Calculated properties

[transition-state theory with Eckart tunneling on PBE0-D3(BJ)//ωB97X-D3(BJ)] homogeneous gas-phase protolytic reaction between BBr₂OH and H₂O producing BBr(OH)₂ and HBr (remark: the same calculation in ωB97M-V missed its lab check on rates): log10 of the rate constant in cm³ molecule⁻¹ s⁻¹ (100 °C, high-pressure limit) = -16.9, log10 of the rate constant in cm³ molecule⁻¹ s⁻¹ (200 °C, high-pressure limit) = -16.3, log10 of the rate constant in cm³ molecule⁻¹ s⁻¹ (300 °C, high-pressure limit) = -15.8, log10 of the rate constant in cm³ molecule⁻¹ s⁻¹ (400 °C, high-pressure limit) = -15.4
[transition-state theory with Eckart tunneling on ωB97M-V//ωB97X-D3(BJ)] the gas-phase abstraction Ga(C2H5)3 + Br → Ga(CH3CH)(C2H5)2 + HBr (remark: a lower saddle may exist; the pair may be trapped as a complex): log10 of the rate constant in cm³ molecule⁻¹ s⁻¹ (100 °C, high-pressure limit) = -13.9, log10 of the rate constant in cm³ molecule⁻¹ s⁻¹ (200 °C, high-pressure limit) = -13.2, log10 of the rate constant in cm³ molecule⁻¹ s⁻¹ (300 °C, high-pressure limit) = -12.8, log10 of the rate constant in cm³ molecule⁻¹ s⁻¹ (400 °C, high-pressure limit) = -12.4
[transition-state theory with Eckart tunneling on PW6B95-D3(BJ)//ωB97X-D3(BJ)] gas-phase reaction MoH2Cp2 + Si(OH)(NH2)3 → MoH2(OSi(NH2)3)Cp + CpH, second reactant: a molecular model of a silanol on nitride; surface modeled: silicon nitride (remark: not checked against measurements; another of the model's groups binds in the highest saddle, which may lie too low; part of the path wasn't followed, so the barrier may be higher): log10 of the rate constant in cm³ molecule⁻¹ s⁻¹ (100 °C, high-pressure limit) = -37.4, log10 of the rate constant in cm³ molecule⁻¹ s⁻¹ (200 °C, high-pressure limit) = -32.9, log10 of the rate constant in cm³ molecule⁻¹ s⁻¹ (300 °C, high-pressure limit) = -30.0, log10 of the rate constant in cm³ molecule⁻¹ s⁻¹ (400 °C, high-pressure limit) = -27.9
[transition-state theory with Eckart tunneling on PW6B95-D3(BJ)//ωB97X-D3(BJ)] the gas-phase reaction Ru(EtCp)(dmpd) + Si(NH2)4 → Ru(EtCp)(NH2) + Si(NH2)3(CH(C(CH2)(CH3))2), second reactant: a molecular model of an amino group; surface modeled: silicon nitride; dmpd: 2,4-dimethylpentadienyl (remark: not checked against measurements; another of the model's groups binds in the highest saddle, which may lie too low): log10 of the rate constant in cm³ molecule⁻¹ s⁻¹ (100 °C, high-pressure limit) = -47.4, log10 of the rate constant in cm³ molecule⁻¹ s⁻¹ (200 °C, high-pressure limit) = -39.4, log10 of the rate constant in cm³ molecule⁻¹ s⁻¹ (300 °C, high-pressure limit) = -35.4, log10 of the rate constant in cm³ molecule⁻¹ s⁻¹ (400 °C, high-pressure limit) = -32.6
[transition-state theory with Eckart tunneling on PW6B95-D3(BJ)//ωB97X-D3(BJ)] bimolecular oxidative-addition reaction between IrH(CO)₃(g) and HI(g) producing IrH₂I(CO)₃(g) (remark: the same calculation in ωB97M-V missed its lab check on rates; overstated, as the saddle lies below the reactants; may be far slower at low pressure): log10 of the rate constant in cm³ molecule⁻¹ s⁻¹ (100 °C, high-pressure limit) = -10.6, log10 of the rate constant in cm³ molecule⁻¹ s⁻¹ (200 °C, high-pressure limit) = -11.1, log10 of the rate constant in cm³ molecule⁻¹ s⁻¹ (300 °C, high-pressure limit) = -11.5, log10 of the rate constant in cm³ molecule⁻¹ s⁻¹ (400 °C, high-pressure limit) = -11.7
[transition-state theory with Eckart tunneling on r2SCAN-D4//ωB97X-D3(BJ)] the gas-phase protolysis Pt(CH3)(cod)(OH) + H2O → Pt(cod)(OH)2 + CH4, cod: 1,5-cyclooctadiene (remark: the same calculation in ωB97M-V missed its lab check on rates): log10 of the rate constant in cm³ molecule⁻¹ s⁻¹ (100 °C, high-pressure limit) = -33.9, log10 of the rate constant in cm³ molecule⁻¹ s⁻¹ (200 °C, high-pressure limit) = -29.9, log10 of the rate constant in cm³ molecule⁻¹ s⁻¹ (300 °C, high-pressure limit) = -27.1, log10 of the rate constant in cm³ molecule⁻¹ s⁻¹ (400 °C, high-pressure limit) = -25.1
[transition-state theory with Eckart tunneling on PW6B95-D3(BJ)//ωB97X-D3(BJ)] gas-phase protolysis TiHCpCl2 + H2 → TiH2CpCl + HCl (remark: the same calculation in ωB97M-V missed its lab check on rates): log10 of the rate constant in cm³ molecule⁻¹ s⁻¹ (100 °C, high-pressure limit) = -35.6, log10 of the rate constant in cm³ molecule⁻¹ s⁻¹ (200 °C, high-pressure limit) = -30.5, log10 of the rate constant in cm³ molecule⁻¹ s⁻¹ (300 °C, high-pressure limit) = -27.1, log10 of the rate constant in cm³ molecule⁻¹ s⁻¹ (400 °C, high-pressure limit) = -24.8
[transition-state theory with Eckart tunneling on ωB97M-V//ωB97X-D3(BJ)] gas-phase protolysis ScCp2Cl + HCl → ScCpCl2 + CpH (remark: this method missed its lab check on rates): log10 of the rate constant in cm³ molecule⁻¹ s⁻¹ (100 °C, high-pressure limit) = -16.1, log10 of the rate constant in cm³ molecule⁻¹ s⁻¹ (200 °C, high-pressure limit) = -15.6, log10 of the rate constant in cm³ molecule⁻¹ s⁻¹ (300 °C, high-pressure limit) = -15.3, log10 of the rate constant in cm³ molecule⁻¹ s⁻¹ (400 °C, high-pressure limit) = -15.0
[transition-state theory with Eckart tunneling on ωB97M-V//ωB97X-D3(BJ)] ligand redistribution TaH₂Cl₃(g) + SiH₄(g) → TaH₃Cl₂(g) + SiH₃Cl(g) (remark: not checked against measurements): log10 of the rate constant in cm³ molecule⁻¹ s⁻¹ (100 °C, high-pressure limit) = -24.5, log10 of the rate constant in cm³ molecule⁻¹ s⁻¹ (200 °C, high-pressure limit) = -22.1, log10 of the rate constant in cm³ molecule⁻¹ s⁻¹ (300 °C, high-pressure limit) = -20.6, log10 of the rate constant in cm³ molecule⁻¹ s⁻¹ (400 °C, high-pressure limit) = -19.4
[transition-state theory with Eckart tunneling on r2SCAN-D4//ωB97X-D3(BJ)] gas-phase insertion Ru(CH3)Cp(CO)2 + SiF2 → Ru(SiF2CH3)Cp(CO)2 (remark: the same calculation in ωB97M-V missed its lab check on rates; one step's saddle wasn't found in DFT; may be far slower at low pressure): log10 of the rate constant in cm³ molecule⁻¹ s⁻¹ (100 °C, high-pressure limit) = -22.5, log10 of the rate constant in cm³ molecule⁻¹ s⁻¹ (200 °C, high-pressure limit) = -20.8, log10 of the rate constant in cm³ molecule⁻¹ s⁻¹ (300 °C, high-pressure limit) = -19.7, log10 of the rate constant in cm³ molecule⁻¹ s⁻¹ (400 °C, high-pressure limit) = -18.9
[transition-state theory with Eckart tunneling on CCSD(T)//ωB97X-D3(BJ)] the gas-phase protolysis Ga(CH3)2F + HF → Ga(CH3)F2 + CH4 (remark: the same calculation in ωB97M-V missed its lab check on rates; its basis overbinds saddles with such heavy atoms, so the barrier is probably too low): log10 of the rate constant in cm³ molecule⁻¹ s⁻¹ (100 °C, high-pressure limit) = -18.3, log10 of the rate constant in cm³ molecule⁻¹ s⁻¹ (200 °C, high-pressure limit) = -17.2, log10 of the rate constant in cm³ molecule⁻¹ s⁻¹ (300 °C, high-pressure limit) = -16.4, log10 of the rate constant in cm³ molecule⁻¹ s⁻¹ (400 °C, high-pressure limit) = -15.9
[transition-state theory with Eckart tunneling on ωB97M-V//ωB97X-D3(BJ)] the gas-phase reaction HfCp2Cl2 + Si(NH2)4 → Hf(NH2)Cp2Cl + SiCl(NH2)3, second reactant: a molecular model of an amino group; surface modeled: silicon nitride (remark: not checked against measurements; part of the path wasn't followed, so the barrier may be higher): log10 of the rate constant in cm³ molecule⁻¹ s⁻¹ (100 °C, high-pressure limit) = -27.1, log10 of the rate constant in cm³ molecule⁻¹ s⁻¹ (200 °C, high-pressure limit) = -24.7, log10 of the rate constant in cm³ molecule⁻¹ s⁻¹ (300 °C, high-pressure limit) = -23.0, log10 of the rate constant in cm³ molecule⁻¹ s⁻¹ (400 °C, high-pressure limit) = -21.9
[transition-state theory with Eckart tunneling on CCSD(T)//ωB97X-D3(BJ)] the gas-phase protolysis SiBr(OH)3 + H2O → Si(OH)4 + HBr (remark: the same calculation in ωB97M-V missed its lab check on rates; its basis overbinds saddles with such heavy atoms, so the barrier is probably too low): log10 of the rate constant in cm³ molecule⁻¹ s⁻¹ (100 °C, high-pressure limit) = -22.0, log10 of the rate constant in cm³ molecule⁻¹ s⁻¹ (200 °C, high-pressure limit) = -20.4, log10 of the rate constant in cm³ molecule⁻¹ s⁻¹ (300 °C, high-pressure limit) = -19.3, log10 of the rate constant in cm³ molecule⁻¹ s⁻¹ (400 °C, high-pressure limit) = -18.5
[transition-state theory with Eckart tunneling on PW6B95-D3(BJ)//ωB97X-D3(BJ)] the gas-phase ligand exchange WCl6 + GeH4 → WHCl5 + GeH3Cl (remark: not checked against measurements; part of the path wasn't followed, so the barrier may be higher): log10 of the rate constant in cm³ molecule⁻¹ s⁻¹ (100 °C, high-pressure limit) = -26.4, log10 of the rate constant in cm³ molecule⁻¹ s⁻¹ (200 °C, high-pressure limit) = -23.5, log10 of the rate constant in cm³ molecule⁻¹ s⁻¹ (300 °C, high-pressure limit) = -21.5, log10 of the rate constant in cm³ molecule⁻¹ s⁻¹ (400 °C, high-pressure limit) = -20.1
[transition-state theory with Eckart tunneling on PBE0-D3(BJ)//ωB97X-D3(BJ)] homogeneous gas-phase protolytic reaction between SiHF₂CH₃ and HF producing SiHF₃ and CH₄ (remark: the same calculation in ωB97M-V missed its lab check on rates): log10 of the rate constant in cm³ molecule⁻¹ s⁻¹ (100 °C, high-pressure limit) = -30.9, log10 of the rate constant in cm³ molecule⁻¹ s⁻¹ (200 °C, high-pressure limit) = -27.3, log10 of the rate constant in cm³ molecule⁻¹ s⁻¹ (300 °C, high-pressure limit) = -24.8, log10 of the rate constant in cm³ molecule⁻¹ s⁻¹ (400 °C, high-pressure limit) = -23.1
[transition-state theory with Eckart tunneling on ωB97M-V//ωB97X-D3(BJ)] gas-phase reaction CoCp2 + Si(OCH3)(OSiH3)3 → Co(CH3O)Cp + Si(OSiH3)3(cyclo[CHCHCHCHCH]), second reactant: a molecular model of a methoxy group; surface modeled: silica (remark: not checked against measurements; another of the model's groups binds in the highest saddle, which may lie too low; needs a change of spin, so may be far slower; another path, which needs no crossing of spins, may set the rate): log10 of the rate constant in cm³ molecule⁻¹ s⁻¹ (100 °C, quartet path, high-pressure limit) = -33.6, log10 of the rate constant in cm³ molecule⁻¹ s⁻¹ (200 °C, quartet path, high-pressure limit) = -30.0, log10 of the rate constant in cm³ molecule⁻¹ s⁻¹ (300 °C, quartet path, high-pressure limit) = -27.5, log10 of the rate constant in cm³ molecule⁻¹ s⁻¹ (400 °C, quartet path, high-pressure limit) = -25.8
[transition-state theory with Eckart tunneling on r2SCAN-D4//ωB97X-D3(BJ)] ligand redistribution Al(CH₃)₂Cl(g) + SiCl(CH₃)₃(g) → Al(CH₃)Cl₂(g) + Si(CH₃)₄(g) (remark: not checked against measurements): log10 of the rate constant in cm³ molecule⁻¹ s⁻¹ (100 °C, high-pressure limit) = -27.4, log10 of the rate constant in cm³ molecule⁻¹ s⁻¹ (200 °C, high-pressure limit) = -24.9, log10 of the rate constant in cm³ molecule⁻¹ s⁻¹ (300 °C, high-pressure limit) = -23.2, log10 of the rate constant in cm³ molecule⁻¹ s⁻¹ (400 °C, high-pressure limit) = -22.1
[transition-state theory with Eckart tunneling on PBE0-D3(BJ)//ωB97X-D3(BJ)] gas-phase abstraction by CH₃ from Ru(cymene)(tmm), giving Ru(cyclo[C(CH(CH₂)(CH₃))CHCHC(CH₃)CHCH])(tmm) and CH₄, cymene: p-cymene, tmm: trimethylenemethane (remark: not checked against measurements): log10 of the rate constant in cm³ molecule⁻¹ s⁻¹ (100 °C, high-pressure limit) = -18.0, log10 of the rate constant in cm³ molecule⁻¹ s⁻¹ (200 °C, high-pressure limit) = -17.2, log10 of the rate constant in cm³ molecule⁻¹ s⁻¹ (300 °C, high-pressure limit) = -16.6, log10 of the rate constant in cm³ molecule⁻¹ s⁻¹ (400 °C, high-pressure limit) = -16.1
[transition-state theory with Eckart tunneling on PW6B95-D3(BJ)//ωB97X-D3(BJ)] homogeneous gas-phase protolytic reaction between B(CH₃)₃ and HBr producing BBr(CH₃)₂ and CH₄ (remark: the same calculation in ωB97M-V missed its lab check on rates): log10 of the rate constant in cm³ molecule⁻¹ s⁻¹ (100 °C, high-pressure limit) = -23.0, log10 of the rate constant in cm³ molecule⁻¹ s⁻¹ (200 °C, high-pressure limit) = -20.9, log10 of the rate constant in cm³ molecule⁻¹ s⁻¹ (300 °C, high-pressure limit) = -19.5, log10 of the rate constant in cm³ molecule⁻¹ s⁻¹ (400 °C, high-pressure limit) = -18.5
[transition-state theory with Eckart tunneling on PW6B95-D3(BJ)//ωB97X-D3(BJ)] gas-phase protonolysis CpIr(cod) + N₂H₄ → Ir(NH₂NH)(cod) + CpH, cod: 1,5-cyclooctadiene (remark: the same calculation in ωB97M-V missed its lab check on rates): log10 of the rate constant in cm³ molecule⁻¹ s⁻¹ (100 °C, high-pressure limit) = -34.0, log10 of the rate constant in cm³ molecule⁻¹ s⁻¹ (200 °C, high-pressure limit) = -29.9, log10 of the rate constant in cm³ molecule⁻¹ s⁻¹ (300 °C, high-pressure limit) = -27.3, log10 of the rate constant in cm³ molecule⁻¹ s⁻¹ (400 °C, high-pressure limit) = -25.4
[transition-state theory with Eckart tunneling on ωB97M-V//ωB97X-D3(BJ)] homogeneous gas-phase protolytic reaction between Co(CH₂CHCH₂)(CO)₃ and HI producing CoI(CO)₃ and CH₃CHCH₂ (remark: this method missed its lab check on rates; needs a change of spin, so may be far slower; a path in another spin may be far faster): log10 of the rate constant in cm³ molecule⁻¹ s⁻¹ (100 °C, singlet path, high-pressure limit) = -23.6, log10 of the rate constant in cm³ molecule⁻¹ s⁻¹ (200 °C, singlet path, high-pressure limit) = -21.4, log10 of the rate constant in cm³ molecule⁻¹ s⁻¹ (300 °C, singlet path, high-pressure limit) = -20.0, log10 of the rate constant in cm³ molecule⁻¹ s⁻¹ (400 °C, singlet path, high-pressure limit) = -18.9
[transition-state theory with Eckart tunneling on CCSD(T)//ωB97X-D3(BJ)] the gas-phase ligand exchange InF3 + SiCl4 → InClF2 + SiCl3F (remark: not checked against measurements; part of the path wasn't followed, so the barrier may be higher; overstated, as the saddle lies below the reactants; its basis overbinds saddles with such heavy atoms, so the barrier is probably too low): log10 of the rate constant in cm³ molecule⁻¹ s⁻¹ (100 °C, high-pressure limit) = -11.4, log10 of the rate constant in cm³ molecule⁻¹ s⁻¹ (200 °C, high-pressure limit) = -12.0, log10 of the rate constant in cm³ molecule⁻¹ s⁻¹ (300 °C, high-pressure limit) = -12.4, log10 of the rate constant in cm³ molecule⁻¹ s⁻¹ (400 °C, high-pressure limit) = -12.7
[transition-state theory with Eckart tunneling on PW6B95-D3(BJ)//ωB97X-D3(BJ)] homogeneous gas-phase protolytic reaction between MoO₂(OH)Br and H₂O producing MoO₂(OH)₂ and HBr (remark: the same calculation in ωB97M-V missed its lab check on rates): log10 of the rate constant in cm³ molecule⁻¹ s⁻¹ (100 °C, high-pressure limit) = -21.1, log10 of the rate constant in cm³ molecule⁻¹ s⁻¹ (200 °C, high-pressure limit) = -19.5, log10 of the rate constant in cm³ molecule⁻¹ s⁻¹ (300 °C, high-pressure limit) = -18.5, log10 of the rate constant in cm³ molecule⁻¹ s⁻¹ (400 °C, high-pressure limit) = -17.7
[transition-state theory with Eckart tunneling on r2SCAN-D4//ωB97X-D3(BJ)] homogeneous gas-phase protolytic reaction between PtF₆ and HBr producing PtBrF₅ and HF (remark: the same calculation in ωB97M-V missed its lab check on rates; in ωB97M-V at 300 °C it's limited by collisions, so only an upper bound; overstated, as the saddle lies below the reactants; strong spin-orbit coupling is left out): log10 of the rate constant in cm³ molecule⁻¹ s⁻¹ (100 °C, high-pressure limit) = -10.3, log10 of the rate constant in cm³ molecule⁻¹ s⁻¹ (200 °C, high-pressure limit) = -10.5, log10 of the rate constant in cm³ molecule⁻¹ s⁻¹ (300 °C, high-pressure limit) = -10.5, log10 of the rate constant in cm³ molecule⁻¹ s⁻¹ (400 °C, high-pressure limit) = -10.5
[transition-state theory with Eckart tunneling on PW6B95-D3(BJ)//ωB97X-D3(BJ)] homogeneous gas-phase protolytic reaction between W(NH₂)₂F₄ and NH₃ producing W(NH₂)₃F₃ and HF (remark: the same calculation in ωB97M-V missed its lab check on rates): log10 of the rate constant in cm³ molecule⁻¹ s⁻¹ (100 °C, high-pressure limit) = -25.1, log10 of the rate constant in cm³ molecule⁻¹ s⁻¹ (200 °C, high-pressure limit) = -22.9, log10 of the rate constant in cm³ molecule⁻¹ s⁻¹ (300 °C, high-pressure limit) = -21.4, log10 of the rate constant in cm³ molecule⁻¹ s⁻¹ (400 °C, high-pressure limit) = -20.3
[transition-state theory with Eckart tunneling on ωB97M-V//ωB97X-D3(BJ)] ligand redistribution GeH₃Cl(g) + SiH₄(g) → GeH₄(g) + SiH₃Cl(g) (remark: not checked against measurements): log10 of the rate constant in cm³ molecule⁻¹ s⁻¹ (100 °C, high-pressure limit) = -38.1, log10 of the rate constant in cm³ molecule⁻¹ s⁻¹ (200 °C, high-pressure limit) = -32.6, log10 of the rate constant in cm³ molecule⁻¹ s⁻¹ (300 °C, high-pressure limit) = -28.9, log10 of the rate constant in cm³ molecule⁻¹ s⁻¹ (400 °C, high-pressure limit) = -26.3
[transition-state theory with Eckart tunneling on PBE0-D3(BJ)//ωB97X-D3(BJ)] gas-phase reaction MoCp2 + C6H5OH → MoH(OC6H5)Cp2, second reactant: a molecular model of a phenolic hydroxyl; surface modeled: an oxidised carbon mask, or a resist (remark: not checked against measurements; needs a change of spin, so may be far slower; another path, which needs no crossing of spins, may set the rate): log10 of the rate constant in cm³ molecule⁻¹ s⁻¹ (100 °C, singlet path, high-pressure limit) = -21.0, log10 of the rate constant in cm³ molecule⁻¹ s⁻¹ (200 °C, singlet path, high-pressure limit) = -20.0, log10 of the rate constant in cm³ molecule⁻¹ s⁻¹ (300 °C, singlet path, high-pressure limit) = -19.4, log10 of the rate constant in cm³ molecule⁻¹ s⁻¹ (400 °C, singlet path, high-pressure limit) = -18.8
[transition-state theory with Eckart tunneling on PBE0-D3(BJ)//ωB97X-D3(BJ)] gas-phase ligand exchange Mo(N(CH₃)₂)4 + Si₂H₆ → MoH(N(CH₃)₂)3 + CH₃N(CH₃)SiH₂SiH₃ (remark: not checked against measurements; needs a change of spin, so may be far slower): log10 of the rate constant in cm³ molecule⁻¹ s⁻¹ (100 °C, singlet path, high-pressure limit) = -19.0, log10 of the rate constant in cm³ molecule⁻¹ s⁻¹ (200 °C, singlet path, high-pressure limit) = -18.3, log10 of the rate constant in cm³ molecule⁻¹ s⁻¹ (300 °C, singlet path, high-pressure limit) = -17.7, log10 of the rate constant in cm³ molecule⁻¹ s⁻¹ (400 °C, singlet path, high-pressure limit) = -17.3
[transition-state theory with Eckart tunneling on PBE0-D3(BJ)//ωB97X-D3(BJ)] homogeneous gas-phase protolytic reaction between Ta(CH₃O)₃(NH₂)₂ and NH₃ producing Ta(CH₃O)₂(NH₂)₃ and CH₃OH (remark: the same calculation in ωB97M-V missed its lab check on rates): log10 of the rate constant in cm³ molecule⁻¹ s⁻¹ (100 °C, high-pressure limit) = -19.0, log10 of the rate constant in cm³ molecule⁻¹ s⁻¹ (200 °C, high-pressure limit) = -17.8, log10 of the rate constant in cm³ molecule⁻¹ s⁻¹ (300 °C, high-pressure limit) = -16.9, log10 of the rate constant in cm³ molecule⁻¹ s⁻¹ (400 °C, high-pressure limit) = -16.3
[transition-state theory with Eckart tunneling on PW6B95-D3(BJ)//ωB97X-D3(BJ)] gas-phase reaction MoO2(acac)2 + SiH(NH2)3 → MoH(O)(OSi(NH2)3)(acac)2, second reactant: a molecular model of a hydride on nitride; surface modeled: silicon nitride; acac: acetylacetonate (remark: not checked against measurements): log10 of the rate constant in cm³ molecule⁻¹ s⁻¹ (100 °C, high-pressure limit) = -27.5, log10 of the rate constant in cm³ molecule⁻¹ s⁻¹ (200 °C, high-pressure limit) = -25.2, log10 of the rate constant in cm³ molecule⁻¹ s⁻¹ (300 °C, high-pressure limit) = -23.7, log10 of the rate constant in cm³ molecule⁻¹ s⁻¹ (400 °C, high-pressure limit) = -22.6
[transition-state theory with Eckart tunneling on ωB97M-V//ωB97X-D3(BJ)] gas-phase allyl/chloride exchange between (C5H5)Ni(C3H5) and SiCl₄, forming (C5H5)NiCl and SiCl₃CH₂CHCH₂ (remark: not checked against measurements; needs a change of spin, so may be far slower; another path, which needs no crossing of spins, may set the rate): log10 of the rate constant in cm³ molecule⁻¹ s⁻¹ (100 °C, triplet path, high-pressure limit) = -30.3, log10 of the rate constant in cm³ molecule⁻¹ s⁻¹ (200 °C, triplet path, high-pressure limit) = -26.9, log10 of the rate constant in cm³ molecule⁻¹ s⁻¹ (300 °C, triplet path, high-pressure limit) = -24.7, log10 of the rate constant in cm³ molecule⁻¹ s⁻¹ (400 °C, triplet path, high-pressure limit) = -23.1
[transition-state theory with Eckart tunneling on PBE0-D3(BJ)//ωB97X-D3(BJ)] the gas-phase oxidative addition RhH(CO)3 + PH3 → RhH2(PH2)(CO)3 (remark: the same calculation in ωB97M-V missed its lab check on rates; may be far slower at low pressure): log10 of the rate constant in cm³ molecule⁻¹ s⁻¹ (100 °C, high-pressure limit) = -13.9, log10 of the rate constant in cm³ molecule⁻¹ s⁻¹ (200 °C, high-pressure limit) = -13.8, log10 of the rate constant in cm³ molecule⁻¹ s⁻¹ (300 °C, high-pressure limit) = -13.7, log10 of the rate constant in cm³ molecule⁻¹ s⁻¹ (400 °C, high-pressure limit) = -13.7